Te$_{3}$SeO$_{8}$ (P-1) by r2SCAN+rVV10 → E$_{f}$ -1.04 eV atom⁻¹